First-principles data

[transition-state theory on r²SCAN+rVV10 (no better than guessing on published processes)] bare (100) face of TiN vs. amorphous HfO2 with 6.7 OH per nm², initial uptake of tetrakis(dimethylamido)hafnium after the inhibitor 3-hexyne (100 Pa; a full layer wherever it stays), under 10 Pa of precursor (remark: this method missed its lab check on sticking probabilities; first steps on ideal surfaces, not a film's selectivity; one patch of a glass that a learned potential made; this approach missed its lab check on selectivity; uptake on TiN(100) is rough): log₁₀(r(TiN(100))/r(HfO2)), T = 150 °C = -23.1, log₁₀(r(TiN(100))/r(HfO2)), T = 250 °C = -20.9, log₁₀(r(TiN(100))/r(HfO2)), T = 350 °C = -19.4